Calculated properties

DD-r2SCAN gives sulfur at the nitrogen position in AlN (lowest-energy configuration for each charge state) (remark: not checked against measurements) an ε(+1/0) − Ev of 5.84 eV, a pressure derivative of the (+1/0) level position above the valence-band maximum of 14 meV/GPa and a pressure coefficient of EC − ε(+1/0) of 30 meV/GPa.
r2SCAN+rVV10 predicts that (1-ethyl-1,4-cyclohexadiene)(ethylbenzene)ruthenium adsorbed on a-TiO₂ (4.1 OH/nm²) (supercell area of 1.46 nm²) (remark: crowded by its periodic images; one patch of a glass that a learned potential made) has an adsorption-induced dipole moment per cell, positive if its positive end points away from the surface of 0.54 e Å, a ZPE correction to E_ads of 0.05 eV and a harmonic adsorption entropy at 250 °C and 1 bar of -199 J/(mol K).
harmonic transition-state theory on optB88-vdW//rev-vdW-DF2 gives the fragmentation of adsorbed CH₂NH₂ into CH₂ and NH₂ adspecies on Si-terminated CoSi₂(111) (remark: the same calculation in rev-vdW-DF2 missed its lab check on barriers) a log10 k_fwd (s⁻¹) at 200 °C of 7.7, a log10 k_fwd (s⁻¹) at 300 °C of 8.8, a log10 k_fwd (s⁻¹) at 400 °C of 9.5 and a base-10 logarithm of the per-site reverse rate constant in s⁻¹ at 300 °C and unit coverages of 0.3.
DFT-r2SCAN predicts that an iron interstitial in ZnSe (remark: a lower state may be missing) has a number of unpaired electrons per defect of charge +2 of 4, a number of unpaired electrons per defect of charge +1 of 3, a number of unpaired electrons per defect of charge 0 of 2, a local magnetic moment on the Fe atom in charge state +2, within its PAW sphere of 3.32 μ_B, a local magnetic moment on the Fe atom in charge state +1, within its PAW sphere of 2.84 μ_B and a local magnetic moment on the Fe atom in charge state 0, within its PAW sphere of 2.23 μ_B.
r2SCAN+rVV10 gives wurtzite-structure ZnO with 8.33% of its cation sites occupied by Mg (cell and ions relaxed to zero stress, single Zn₄₄Mg₄O₄₈ SQS cell) (remark: not checked against measurements) an a lattice parameter of 3.228 Å and a c of 5.189 Å.
DFT-r2SCAN predicts that an H atom (neighbours Ga at 1.68 Å (which has 4 O), In at 1.74 Å (5 O); nearest O at 2.27 and 2.39 Å) at interstitial H (charge -1; as H on metal; nearest metals Ga at 1.7 Å, In at 1.7 Å, Ga at 2.6 Å, In at 2.9 Å and In at 3.4 Å) in amorphous In-Ga-O with In:Ga = 3:1 (remark: such values missed their lab check, which had only other elements; a learned potential made the glass; usually not the lowest form at this charge; includes a lasting rearrangement of the glass) has a C_Q (e²qQ/h) of ²H of 0.110 MHz and an asymmetry parameter η of the electric field gradient tensor of 0.05.
PBE0-D3(BJ)//ωB97X-D3(BJ) gives the gas-phase dissociation AsCl2(SH) → AsCl(SH) + Cl (remark: not checked against measurements) a ΔE_diss(0 K) of 3.14 eV.
DFT-HSE06 gives a Si dangling bond (Si_3≡Si•) with added H near the HfO₂/Si(001) interface (d = 0.6 Å into Si, interface 1: upper Si(001)/HfO₂) (remark: one site in one model; shallow levels aren't counted; a lower structure may be missing) an equilibrium charge state for any Fermi level position in the Si gap of 0.00 e.